Simulation summary

1. Y<sub>2</sub>Se<sub>2</sub>Te [#71], Sb atom occupying a Te lattice site, 1 out of 7: r2SCAN+D3(BJ)-ATM substitution energy 2.0 eV
2. Ba<sub>2</sub>Ru<sub>7</sub>O<sub>18</sub> (barium ruthenium oxide) [#2], Mn atom occupying a Ru lattice site (site 3 of 4), 1 out of 7: SOGGA (remark: doubtful: it includes the strain energy of another functional's geometry) substitution energy -1.3 eV
3. intermetallic AgCu<sub>3</sub>Al<sub>6</sub> [#156], Pb atom occupying an Al lattice site (site 2 of 6), 1 out of 18: HSE substitution energy 1.1 eV
4. LaCu2BiO2Se2 [P4mm], Sb substituting for Bi, 1 in 4: OFR2 (remark: doubtful: it includes the strain energy of another functional's geometry) substitution energy 0.2 eV